According to RPBE, Cl diffusion along the coincidence interface of Rh(111) with Al-terminated α-Al$_2$O$_3$(0001) (3:1 supercell match, relative rotation 30°, with the strain (-2.2% and -2.2%) applied to Al$_2$O$_3$) (remark: the same calculation in r2SCAN missed its lab check; an idealized interface; the cell's two interfaces act on each other across the thin layer) has a migration barrier of the pair of substitutional Cl and a vacancy on Rh sites (along [-101]) of 2.01 eV and a migration barrier of the pair of substitutional Cl and a vacancy on Rh sites (along [1-21]) of 2.01 eV.